Formula	Case	Theory	Remark	Result
Li-doped monoclinic ZrO₂ (P21/c) with Li on 6.25% of cation sites and charge-compensating vacancies on 4.69% of O sites	zero stress, one Zr₃₀Li₂O₆₁ special quasirandom structure (SQS)	r2SCAN+rVV10	-	density 5.528 g/cm³; effective polar phonon frequency 347 cm-1
α-aluminium fluoride	La_Al center	DFT-r2SCAN	-	distance from the La atom to its nearest neighbour, F (charge +1) 2.22 Å; displacement of the La atom from the lattice site (charge +1) 0.35 Å; distance from the La atom to its nearest neighbour, F (charge 0) 2.23 Å; displacement of the La atom from the lattice site (charge 0) 0.25 Å
amorphous In-Ga oxide (In:Ga = 1:2)	Ga atom (bonded to 4 O; 3.31 Å from the defect) at an O vacancy (charge 0; the missing O was bonded to 4 Ga; nearest metals Ga at 1.8 Å, Ga at 2.1 Å, Ga at 2.3 Å, Ga at 2.3 Å and Ga at 3.2 Å)	DFT-r2SCAN	such values missed their lab check; a learned potential made the glass	quadrupole coupling C_Q of ⁷¹Ga -7.8 MHz; field-gradient asymmetry η 0.86
cubic zinc selenide	Alᵢ center	DFT-r2SCAN	this charge state isn't settled	distance from the Al atom to its nearest neighbour, Se (charge +3) 2.37 Å
gaseous tris(dimethylamino)(methyl)silane (SiMe(NMe2)3)	C atom (bonded to 3 H and N; one of 6 alike), free molecule	r2SCAN ΔSCF on r2SCAN+rVV10 geometries	-	core-level C 1s binding energy (from the vacuum level, calibrated to one measured line) 291.05 eV; core-level C 1s binding-energy shift (relative to C bonded to 4 H in gaseous CH4) 0.21 eV; initial-state part of the C 1s shift (relative to C bonded to 4 H in gaseous CH4) 0.97 eV; final-state (screening) part of the C 1s shift (relative to C bonded to 4 H in gaseous CH4) -0.76 eV
gaseous AgI	name: silver monoiodide	ωB97M-V//ωB97X-D3(BJ)	not checked against measurements	adiabatic electron affinity 1.46 eV
amorphous In-Ga oxide (In:Ga = 1:5)	O atom (bonded to 3 Ga; 2.84 Å from the defect) at an O vacancy holding one H (charge +1; as H on metal; the missing O was bonded to 1 In and 2 Ga; nearest metals Ga at 1.8 Å, In at 2.2 Å, Ga at 2.3 Å, Ga at 3.4 Å and Ga at 3.7 Å)	DFT-r2SCAN	not checked against measurements; a learned potential made the glass; without the cell's charged background, about 0.2 eV higher per unit of positive charge; with the core hole its sign may differ	initial-state O 1s binding-energy shift (relative to its element's mean in the defect-free film) 0.52 eV; initial-state O 1s binding-energy shift (relative to the same atom without the defect) 0.10 eV
amorphous MoO3 with 4.1 OH per nm² (a model of molybdenum's native oxide)	acetic acid adsorbed, 1.46 nm² cell	r2SCAN+rVV10	not checked against measurements; one patch of a glass that a learned potential made	molecular adsorption energy (negative if bound) -1.16 eV
dissociative electron attachment to gas-phase Ru(O)H yielding O⁻ and RuH	-	PBE0-D3(BJ)//ωB97X-D3(BJ)	not checked against measurements	thermochemical threshold energy at 0 K 3.42 eV
amorphous InGaZnO₄ with a low mass density of 4.75 g cm⁻³	Zn atom (bonded to 4 O at 1.93 to 2.01 Å), quenched structure 4, no defects	r2SCAN with semicore states	such values missed their lab check; a learned potential made the glass	quadrupole coupling C_Q of ⁶⁷Zn 12.8 MHz
amorphous In-Ga-Zn oxide (In:Ga:Zn = 1:1:2)	O atom (neighbours Zn at 1.99 Å (which has 4 O), In at 2.09 Å (6 O), In at 2.10 Å (6 O), Zn at 2.11 Å (3 O); 2.53 Å from the defect) at interstitial H (charge -1; as H on metal; nearest metals Zn at 1.6 Å, Zn at 1.9 Å, Zn at 2.6 Å, Ga at 2.8 Å and Zn at 3.2 Å)	DFT-r2SCAN	such values missed their lab check; a learned potential made the glass; usually not the lowest form at this charge	quadrupole coupling C_Q of ¹⁷O 1.76 MHz; field-gradient asymmetry η 0.34
iPr-amd adsorbed on Ni/Si-terminated NiSi(010) (axes b < a < c)	iPr-amd: N,N'-diisopropylacetamidinate	rev-vdW-DF2	-	net Bader charge on the adsorbate -0.91 e; work function change on adsorption (one adsorbate per 1.73 nm²) -1.09 eV; highest harmonic wavenumber of the adsorbate 3129 cm-1
homogeneous gas-phase silylation step ScCl₃ + Si₂H₆ → Sc(SiH₃)Cl₂ + SiH₃Cl	-	PBE0-D3(BJ)//ωB97X-D3(BJ)	not checked against measurements; the saddle lies below the separated products	activation enthalpy at 298 K (from separated reactants, singlet path) 82.0 kJ/mol
hydroxylated low-cristobalite SiO₂(101) with 4.9 non-geminal silanols per nm²	etch step (*CH2)(*O)2SiF + CH3F(g) → (*O)2SiF2 + *CH2(CH3) (CH3F breaking the Si-C back bond; CH2 in place of one of the site's O neighbours), lateral cell area of 1.63 nm²	r2SCAN+rVV10	the product probably lies well above its usual form	zero-point correction to the reaction energy (from the separated reactants to the product) 0.11 eV
Mo (110), bare	full inhibitor layer of pivalic acid (bound by tBuCOOH → C5H9O* + O* + ½ H2), 1.54 nm² supercell, coverage of 2.6 molecules/nm²	rev-vdW-DF2//r2SCAN+rVV10	r2SCAN+rVV10 missed its lab check on layers' densities and losses; the first product reacted further	mean reaction energy per molecule -3.75 eV; reaction energy of putting back the most weakly held molecule -3.48 eV
bare (111)-oriented iridium surface	Al atom (bonded to 2 C and Cl, and to 3 Ir of the surface) of intact adsorbed AlMe2Cl, adsorbate coverage of 0.98 per nm²	r2SCAN ΔSCF on r2SCAN+rVV10 geometries	not checked against measurements; partly dissociated, with a bond stretched by over 18%	core-level Al 2p3/2 binding-energy shift (relative to Al bonded to 2 C and Cl in gaseous AlMe2Cl, after adding the adsorbate-free surface's work function) -1.97 eV; initial-state part of the Al 2p3/2 shift (relative to Al bonded to 2 C and Cl in gaseous AlMe2Cl, after adding the adsorbate-free surface's work function) 0.91 eV; final-state (screening) part of the Al 2p3/2 shift (relative to Al bonded to 2 C and Cl in gaseous AlMe2Cl, after adding the adsorbate-free surface's work function) -2.88 eV